Simulation summary

Mg3TeSe2 (Cc) by r2SCAN+rVV10 shifted to the HSE06 gap => n∞ 2.17, clamped-ion dielectric permittivity ε(∞) 4.70, 589 nm refractive index 2.27, Δn (long-wavelength limit) 0.002, birefringence at 589 nm 0.002, Abbe's number 15